Calculated properties

B4 Gd2 Rh5 (Fmmm); DFT (r2SCAN); mean Bader basin volume (Gd) 16.5 Å³; mean Bader basin volume (Rh) 16.4 Å³; mean Bader basin volume (B) 8.7 Å³
PuTaO6 (C2/m); r2SCAN+U; mean Bader basin volume (Pu) 13.1 Å³; mean Bader basin volume (Ta) 9.1 Å³; mean Bader basin volume (O) 15.4 Å³
Au1 Ni1 Zn6 (P4/mmm); DFT (r2SCAN); mean Bader basin volume (Ni) 13.2 Å³; mean Bader basin volume (Au) 20.5 Å³; mean Bader basin volume (Zn) 12.7 Å³
Cu4 Rh1 Zn5 (P4/mmm); DFT (r2SCAN); mean Bader basin volume (Rh) 16.3 Å³; mean Bader basin volume (Cu) 12.7 Å³; mean Bader basin volume (Zn) 11.9 Å³
Se6 V2 W1 (C2/m); r2SCAN+rVV10; mean Bader basin volume (V) 9.6 Å³; mean Bader basin volume (W) 14.3 Å³; mean Bader basin volume (Se) 25.6 Å³
Pd12 Pt1 Sn3 (P4/mmm); DFT (r2SCAN); mean Bader basin volume (Pd) 15.7 Å³; mean Bader basin volume (Pt) 17.5 Å³; mean Bader basin volume (Sn) 15.3 Å³
C1 Ce2 N4 (P-3m1); DFT (r2SCAN); mean Bader basin volume (Ce) 17.1 Å³; mean Bader basin volume (C) 8.1 Å³; mean Bader basin volume (N) 15.8 Å³
Ge3 Pt2 Ru1 Sc3 (Amm2); DFT (r2SCAN); mean Bader basin volume (Sc) 10.7 Å³; mean Bader basin volume (Ru) 19.5 Å³; mean Bader basin volume (Pt) 22.4 Å³; mean Bader basin volume (Ge) 18.1 Å³